{"formula": "β-Si3N4(0001) with 6.0 NH2 and 6.0 NH per nm²", "case": "etch step (*N)2(*NH)Si(OCH3) + HF(g) → (*N)2SiF(OCH3)···*NH2 (HF adding across the Si-N back bond (to *NH)), 1.50 nm² cell", "xc": "HSE06-D3(BJ)//r2SCAN+rVV10 with a ωB97M-V cluster correction", "remark": "not checked against measurements", "adsorption energy before reaction (negative if bound) [eV]": -0.78}
{"formula": "clean GaN(10-10)", "case": "etch step PF3(g) → F (on 1 Ga) + PF2 (on 1 Ga and 1 N), with the surface's Ga-N formed, and Ga-N parted (PF3 breaking its P-F bond), 0.99 nm² surface cell", "xc": "RPBE//r2SCAN+rVV10", "remark": "not checked against measurements; the adsorbed state is a chemically bound adduct; the path starts from an adduct", "adsorption energy before reaction (negative if bound) [eV]": 0.21}
{"formula": "clean InN(10-10) surface", "case": "reaction C3H8(g) → CH(CH3)2* + H* (dissociative adsorption; CH(CH3)2 goes to the In atom and H to the N atom) at two bonded surface atoms (bare In and bare N), 1.61 nm² surface cell", "xc": "RPBE//r2SCAN+rVV10", "remark": "not checked against measurements", "adsorption energy before reaction (negative if bound) [eV]": 0.28, "reaction energy (from the separated reactants to the product) [eV]": -0.86}
{"formula": "β-ZrF4 (100) surface", "case": "ligand transfer F* + CH3OH → OCH3* + HF, which hands OCH3 to a top Zr atom (originally bonded to 6 F), 1.54 nm² surface cell", "xc": "RPBE//r2SCAN+rVV10", "remark": "not checked against measurements", "adsorption energy before reaction (negative if bound) [eV]": -0.52, "reaction energy (from the separated reactants to the separated products) [eV]": 0.14, "reaction energy (from the separated reactants to the adsorbed products, before desorption) [eV]": 0.46, "desorption energy of the gaseous product [eV]": -0.32}
{"formula": "SiO2(0001) α-quartz surface bearing 9.7 geminal silanols/nm²", "case": "reaction O-H* + SiH3(NiPr2) → O-SiH3* + HNiPr2 (first ligand exchange), 1.44 nm² surface cell", "xc": "HSE06-D3(BJ)//r2SCAN+rVV10", "remark": "not checked against measurements", "adsorption energy before reaction (negative if bound) [eV]": -0.66, "reaction energy (from the separated reactants to the separated products) [eV]": -0.60, "reaction energy (from the separated reactants to the adsorbed products, before desorption) [eV]": -0.90, "desorption energy of the gaseous product [eV]": 0.31}
{"formula": "H/Ge(001)-(2×1), H-covered everywhere but the reaction site", "case": "reaction SiH3CH3(g) → SiH3* + CH3* (dissociative adsorption; SiH3 goes to the Sn atom and CH3 to the Ge atom) at neighbouring atoms of two dimers in one row (bare Ge and bare Sn), 2.56 nm² surface cell", "xc": "rev-vdW-DF2//r2SCAN+rVV10", "remark": "not checked against measurements", "adsorption energy before reaction (negative if bound) [eV]": -0.45, "reaction energy (from the separated reactants to the product) [eV]": -1.09}
{"formula": "diamond (110) (H-terminated apart from the reacting site)", "case": "reaction H(g) + F* → HF(g) (abstraction by a radical) at a surface C atom, with an H-terminated C neighbour, 1.07 nm² supercell", "xc": "RPBE//r2SCAN+rVV10", "remark": "not checked against measurements", "adsorption energy before reaction (negative if bound) [eV]": 0.07, "reaction energy (from the separated reactants to the separated products) [eV]": -1.55, "reaction energy (from the separated reactants to the adsorbed products, before desorption) [eV]": -1.48, "desorption energy of the gaseous product [eV]": -0.07}
{"formula": "LiF(100)", "case": "ligand transfer F* + GaCl3 → Cl* + GaFCl2, which hands Cl to a top Li atom (originally bonded to 5 F), 1.18 nm² cell", "xc": "ωB97M-V//r2SCAN+rVV10", "remark": "not checked against measurements", "adsorption energy before reaction (negative if bound) [eV]": -1.27, "reaction energy (from the separated reactants to the separated products, in the surface's lowest form found) [eV]": 0.62}
{"formula": "(010)-oriented β-Ga2O3 with a hydroxylated surface, 5.8 terminal and 5.8 bridge-bonded OH per nm²", "case": "reaction O-GaMe2* + H2O2 → O-GaMe(OMe)* + H2O (oxidant's insertion; following O-H* + GaMe3 → O-GaMe2* + CH4; the grafted Ga is bonded to one O and one OH of the surface), 1.37 nm² surface cell", "xc": "r2SCAN+rVV10", "remark": "not checked against measurements", "adsorption energy before reaction (negative if bound) [eV]": -1.07, "reaction energy (from the separated reactants to the separated products) [eV]": -4.11, "reaction energy (from the separated reactants to the separated products, at the best site found) [eV]": -4.19, "reaction energy (from the separated reactants to the adsorbed products, before desorption) [eV]": -4.97, "desorption energy of the gaseous product [eV]": 0.86}
{"formula": "chlorinated α-Al2O3(0001) (terminal Cl: 5.1 per nm², bridging OH: 5.1 per nm²)", "case": "reaction O-H* + SiH2(NEt2)2 → O-SiH2(NEt2)* + HNEt2 (first ligand exchange), 1.37 nm² surface cell", "xc": "HSE06-D3(BJ)//r2SCAN+rVV10", "remark": "not checked against measurements", "adsorption energy before reaction (negative if bound) [eV]": -0.61, "reaction energy (from the separated reactants to the separated products) [eV]": 0.26, "reaction energy (from the separated reactants to the separated products, at the best site found) [eV]": -0.52, "reaction energy (from the separated reactants to the adsorbed products, before desorption) [eV]": -0.10, "desorption energy of the gaseous product [eV]": 0.36}
{"formula": "otherwise H-covered Si(110)", "case": "reaction C2H4(g) → C2H4* (addition to dangling bonds; one C atom bonds to each site) at two top atoms that face each other across a trough (bare Si and bare Si), 1.25 nm² cell", "xc": "HSE06-D3(BJ)//r2SCAN+rVV10", "remark": "not checked against measurements; one of the step's bonds has already formed", "adsorption energy before reaction (negative if bound) [eV]": -0.74}
{"formula": "otherwise clean GaN(10-10) containing one Al in the nearest equivalent top site not bonded to the site", "case": "reaction NH3(g) + CH3* → NH2* + CH4(g) (exchange with a surface group; the molecule's H atom bonds to the surface group's C atom, and the rest of the molecule stays on the surface) at a surface Ga atom, with an H-terminated N neighbour, 1.32 nm² supercell", "xc": "r2SCAN+rVV10", "remark": "not checked against measurements", "adsorption energy before reaction (negative if bound) [eV]": -2.04, "reaction energy (from the separated reactants to the separated products) [eV]": -0.82, "reaction energy (from the separated reactants to the adsorbed products, before desorption) [eV]": -0.71}
{"formula": "Ge(100)-(2×1):H, one H per surface dimer atom", "case": "reaction Ge-H* + BCl3 → Ge-Cl* + BHCl2 (ligand's swap with surface hydrogen), 1.28 nm² surface cell", "xc": "rev-vdW-DF2//r2SCAN+rVV10", "remark": "not checked against measurements", "adsorption energy before reaction (negative if bound) [eV]": -0.29, "reaction energy (from the separated reactants to the separated products) [eV]": -0.11, "reaction energy (from the separated reactants to the adsorbed products, before desorption) [eV]": -0.35, "desorption energy of the gaseous product [eV]": 0.24}
{"formula": "bare Cu(100) surface", "case": "reaction AlMe3 → AlMe2* + Me* (dissociative adsorption), 1.01 nm² surface cell", "xc": "r2SCAN+rVV10", "remark": "not checked against measurements", "adsorption energy before reaction (negative if bound) [eV]": -1.40, "reaction energy (from the separated reactants to the product) [eV]": -1.25}
{"formula": "fluorinated monoclinic ZrO2(-111), with 18.0 F per nm²", "case": "ligand transfer F* + TiCl4 → Cl* + TiFCl3, which hands Cl to a top Zr atom (originally bonded to 5 F and 3 O; already with 2 Cl in place of as many F), 1.33 nm² cell", "xc": "RPBE//r2SCAN+rVV10", "remark": "not checked against measurements; other bonds change too; the starting surface has a lower form; the surface is metastable, as it has a lower form", "adsorption energy before reaction (negative if bound) [eV]": 0.71}
{"formula": "bare Al(111)", "case": "reaction AlMe3 → AlMe2* + Me* (dissociative adsorption), 1.10 nm² cell", "xc": "r2SCAN+rVV10", "remark": "not checked against measurements", "adsorption energy before reaction (negative if bound) [eV]": -0.68, "reaction energy (from the separated reactants to the product) [eV]": -0.49}